Simulation summary

With hybrid DFT (HSE06), we obtain for a lithium–aluminum defect pair (Li(Zn)–Al(Ga)) in indium gallium zinc oxide (InGaZnO4) (space group P2/m, No. 10) (cation-ordered structure, total magnetic moment 2 μB for q = +1 and 1 μB for q = 0) (remark: the pair isn't bound at some charges; such energies were too low in their lab check) a photon energy of vertical emission on electron capture at charge +1, if radiative of 1.64 eV and a vertical photoionisation energy for hole release from charge state +1 of 1.38 eV.
With ωB97X-D3(BJ), we obtain for gaseous TiEt4 (name: tetraethyltitanium) a Hirshfeld charge on Ti of 0.51 e and a net charge on each ethyl moiety from Hirshfeld population analysis of -0.13 e.
With DD-PBE0 on HSE06 geometries, we obtain for La on Zr's site next to interstitial H in HfZrO4 (space group Pc) (polar orthorhombic phase, Hf and Zr in alternate (001) planes, charge -1, spin 1/2, about C1 symmetry, nucleus: La with 8 O at 2.21 to 2.93 Å and 1 H at 2.94 Å, part of the defect, 4.03 Å from the atom with the most spin) (remark: hardly checked against measurements for such a metal; this charge is never the stable one; the isotropic part lacks core polarization) a ¹³⁹La Fermi contact hyperfine coupling of -1.60 MHz and a ¹³⁹La dipolar hyperfine term A_dip (A∥ = A_iso + 2A_dip) of 0.16 MHz.
With optB88-vdW on rev-vdW-DF2 geometries, we obtain for an ordered monolayer of the thiol C6H5F9S (R-SH → RS* + ½ H2, R = 1H,1H,2H,2H-perfluorohexyl) on bare Cu(100) surface (remark: this kind of calculation missed its lab check; without the metal adatoms that real thiolates bind) a surface coverage that minimizes the energy per molecule (out of 2.25, 2.63 and 3.16) of 2.25 molecules/nm².
With r2SCAN+rVV10//rev-vdW-DF2, we obtain for the reaction SiH2OC(CH3)(CHC(CH3)(O))* → acac* + SiH2* on Ir(100) (acac: acetylacetonate) (remark: the same calculation in rev-vdW-DF2 missed its lab check; the saddle is mainly another motion than the bond's breaking; further bonds break past the saddle) an energy barrier for the surface reaction from the adsorbed initial state of 0.22 eV.
Calculations on an O atom (bonded to 3 Ga; 3.16 Å from the defect) at an O vacancy holding one H (charge -1; as H on metal; the missing O was bonded to 1 In and 2 Ga; nearest metals Ga at 1.4 Å, Ga at 1.6 Å, In at 2.4 Å, Ga at 2.9 Å and Ga at 3.4 Å) in In-Ga-O in the amorphous phase (In:Ga at. ratio 1:5) with LAK on r2SCAN geometries (remark: such values missed their lab check; a learned potential made the glass; metals trap two of the electrons, and in HSE06 such forms are almost never as stable as charge +1) yield a ¹⁷O QCC (C_Q) of 3.98 MHz.
Calculations on the reaction Ga(CH3)3(g) → Ga(CH3)2* + CH3* (dissociative adsorption; Ga(CH3)2 goes to the N atom and CH3 to the Ga atom) at two bonded surface atoms (bare Ga and bare N) on clean In0.25Ga0.75N(10-10) (1.39 nm² cell) with HSE06-D3(BJ)//r2SCAN+rVV10 (remark: not checked against measurements; one random arrangement of the alloy) yield a reactant adsorption energy (negative if bound) of -1.93 eV and a product energy referenced to the separated reactants of -2.68 eV.
With r2SCAN on r2SCAN+rVV10 geometries, we obtain for the reaction C=C + NH3 → C(NH2)-CH of one molecule with one C=C bond in amorphous hydrogenated carbon (a-C:H) containing 36 at.% hydrogen (C96H54 model) (typical site: r(C=C) = 1.32 Å, attacked C bonded to 3 C, other C bonded to 3 C at 116° and 126° from the double bond) (remark: not checked against measurements; the glass is a bond-switching model) an energy of the pre-reaction complex relative to the gas-phase molecule and the bare glass of -0.21 eV.
With HSE06 on r2SCAN geometries, we obtain for a Zn atom (bonded to 5 O; to 4 O without the defect; 3.88 Å from the defect) at interstitial H (charge +1; as a hydroxyl; nearest metals In at 2.6 Å, In at 2.7 Å, In at 2.8 Å, Zn at 3.0 Å and In at 3.1 Å) in In-Zn-O in the amorphous phase (In:Zn at. ratio 1:1) (remark: such values missed their lab check; a learned potential made the glass) a zinc-67 quadrupolar coupling C_Q of 22.3 MHz.
Calculations on adsorbed TiBr4 on the Al-terminated γ-phase TiAl(110) slab with a preadsorbed Br coverage of 7.3 nm⁻² (slab area 1.37 × 10⁻¹⁴ cm² per cell) with rev-vdW-DF2 (remark: the surface itself rearranges; an adsorbed state may be short-lived; the layer has a lower arrangement that the search missed; may include a further rebuilding of the surface) yield an adsorbate net charge from Bader charge analysis of -0.17 e, a ΔWF on adsorption of -0.24 eV and a maximum harmonic vibrational wavenumber of the adsorbate of 381 cm⁻¹.
With binary-encounter-Bethe (BEB) theory on G0W0 levels//ωB97X-D3(BJ), we obtain for gaseous ZnCl(OPh) (name: chloro(phenoxo)zinc) (remark: not checked against measurements) an electron-impact total ionization cross section (TICS) at 70 eV of 21.0 Å², an electron-impact total ionization cross section (TICS) at 100 eV of 20.8 Å², an electron-impact total ionization cross section (TICS) at 200 eV of 17.0 Å², an electron-impact total ionization cross section (TICS) at 500 eV of 10.4 Å² and an electron-impact total ionization cross section (TICS) at 1000 eV of 6.49 Å².
With hybrid DFT (HSE06), we obtain for monoclinic (P21/c) HfO2 with La on 12.5% of the cation sites, Si on 6.25% of the cation sites and compensating vacancies on 3.12% of the O sites (stress-free, one quasi-random Hf26La4Si2O62 cell) (remark: not checked against measurements; the monoclinic phase is strongly distorted; a more distorted form of the stress-free monoclinic phase is lower) a min(apc, bpc, cpc) of 5.191 Å, a second-longest pseudocubic lattice parameter of 5.217 Å and a longest edge of the pseudocubic cell of 5.390 Å.